| Compound | Symmetry | System | Method | Result |
|---|---|---|---|---|
| RbBa₃O₂ | Cmcm, No. 63 | - | r²SCAN | formation energy -1.80 eV/atom |
| Mg₂NbB₆ | P6/mmm, No. 191 | spin-orbit: if heavy | r2SCAN with the coupling to phonons | γ (r2SCAN, with SOC correction if any) 4.33 mJ/(mol K²) |